[optB88-vdW] CaIrGaSi in R3m: formation energy = -0.65 eV per atom
[DFT-PBEsol] Sc2SbBi in P63/mmc, at 1.5 GPa (remark: without LO-TO splitting): highest Γ-point phonon frequency = 252 1/cm
[DFT-HSE06] orthorhombic HfZrCo2Zn in Imm2, no. 44: Debye characteristic temperature from elastic data = 274.8 K
[DFT-PBEsol] orthorhombic WRh2 in Immm, no. 71: lowest Γ-point phonon frequency excluding acoustic modes (imaginary reported as negative) = 120.0 1/cm, electron-phonon coupling constant λ = 0.660, 300 K electron mean free path = 4.538 nm
[DFT-PBEsol] tetragonal ordered Cd0.2Hg0.4Zn0.4Se in I-4m2, no. 119, -2% equibiaxial strain in (001): ΔE vs. the undeformed cell = 3.508 meV per atom, mean in-plane stress (negative in compression) = -1.100 GPa
[DFT-r2SCAN] Au5Ag in P4/mmm, on the lattice of Au5Cu: average nearest-neighbor distance = 2.843 Å, avg. NN distance at the Ag site (12 neighbors) = 2.848 Å
[HSE12] Hf2In2N in R-3m, at 8 GPa: DOS near E_F (about ±0.2 eV) = 0.270 states/eV per atom
[MS-PBEl] Li2BaBiP in I4mm: volume = 24.6 Å³/atom
[DFT-HSE06] SrPt2Hg3 in P6/mmm, on the lattice of SrPt2Zn3 (remark: without LO-TO splitting): highest Γ-point phonon frequency = 262 1/cm
[DD-r²SCANH] tetragonal BSi2P in I-42d, no. 122, under an applied pressure of 6 GPa: computed electronic band gap = 0.91 eV
[DFT-HSE06] hexagonal VRuNi in P-6m2, no. 187: computed electronic band gap = 0.00 eV
[DFT-HSE06] ZrTe4 in P4/mcc: DOS near E_F (about ±0.2 eV) = 0.126 states/eV per atom
[mBJ] BeZn5O6 in P31m: electron effective mass m* = 0.37 mₑ
[DFT (LDA)] orthorhombic ordered Ba0.5Sr0.5PbO3 in Imm2, no. 44: computed electronic band gap = 0.45 eV
[PET-OMat-S (machine-learned potential)] Sr2Ni3P4 in P-4m2: volume = 16.8 Å³/atom
[DFT-PBEsol] orthorhombic Hg6S5Se in C222, no. 21 (remark: without LO-TO splitting): highest Γ-point phonon frequency = 269 1/cm
[DFT-r2SCAN] tetragonal CaRuPtSi2 in I-4m2, no. 119: phonon contribution to the basal-plane electrical resistivity at 300 K = 13.93 μΩ cm, c-axis ρ_e-ph at 300 K = 9.728 μΩ cm, electron-phonon coupling constant λ = 0.214, 300 K electron mean free path = 14.45 nm
[SG4] tetragonal bismuth oxytelluride in I4/mmm, no. 139: DOS near E_F (about ±0.2 eV) = 0.055 states/eV per atom
[rev-vdW-DF2] monoclinic AsSeI in P21/m, no. 11: computed smallest direct gap = 1.320 eV
[DFT-r2SCAN] trigonal Si7C5 in P31m, no. 157: density ρ = 3.040 g/cm3, average nearest-neighbor distance = 1.935 Å, length of lattice vector a = 5.543 Å, lattice constant c = 5.267 Å, average distance d_avg from Si to the 4 nearest atoms = 2.009 Å, average distance d_avg from C to the 4 nearest atoms = 1.922 Å
[DFT-PBEsol] triclinic AlAsS3Se in P1, no. 1 (remark: without LO-TO splitting): highest Γ-point phonon frequency = 442 1/cm
[HISS] orthorhombic RuAl7 in Cmmm, no. 65: DOS near E_F (about ±0.2 eV) = 0.372 states/eV per atom
[WC] HfTaCN in Pmma: DOS near E_F (about ±0.2 eV) = 0.284 states/eV per atom
[DFT-PBEsol] Sc3CoPd2 in P4/mmm: net spin moment = 0.07 Bohr magnetons per atom